Simulation summary

DFT (PBEsol) gives Hf5NbPd2 in I4/mmm (remark: doubtful: the cell and its end members may not have kept one structure) an excess enthalpy over a mechanical mixture of Cmmm Nb$_{3}$Pd and Cmmm Hf$_{3}$Pd of -13.04 meV per atom.